* C8H12Br2N5ORe (P-1): r²SCAN+rVV10 distance to the next valence band 0.14 eV
* InAgBa (C2/m): r2SCAN meta-GGA elastic constant (C11) 43.3 GPa, elastic constant (C12) 12.7 GPa, elastic constant (C13) 17.2 GPa, elastic constant (C22) 70.0 GPa, elastic constant (C23) 23.1 GPa, elastic constant (C33) 48.4 GPa
* Sc2Pt3Cu2 (C2/m): r2SCAN meta-GGA unscreened plasma energy of free electrons 4.88 eV, least unscreened plasma energy over polarisations 4.07 eV, lowest plasmon 11.10 eV, plasmonic quality −ε1/ε2 at 633 nm 0.33, sunlight absorbed by an opaque piece 41 %, daylight through a 10 nm film 30 %
* GaNi9Cr2 (P4/mmm): r2SCAN meta-GGA permittivity at 633 nm (ε1) -14, permittivity at 633 nm (ε2) 34